Cu2B2S3Se (space group Pc), -1.5% uniaxial strain along [100] by DFT-r2SCAN => cell length a 5.700 Å, cell length b 7.204 Å, c 5.854 Å, volumetric mass density 4.599 g cm⁻³, average nearest-neighbor distance ⟨d_NN⟩ 2.029 Å, shortest bond length from S to its first coordination sphere 1.923 Å